Simulation summary

## orthorhombic Pt₂MnSi (space group Cmcm)
r2SCAN meta-GGA results
total magnetic moment per atom: 1.05 μB per atom

## Na3NpCl6 (space group R-3)
r2SCAN+rVV10 results
J_s: 0.17 T

## orthorhombic Mg₂TcO₄ (space group Imm2)
r2SCAN meta-GGA results
ΔE_f: -2.42 eV atom⁻¹

## orthorhombic Rb₄Pt₂AsP (space group Amm2)
r2SCAN+rVV10 results
theoretical band gap including spin-orbit coupling: 0.00 eV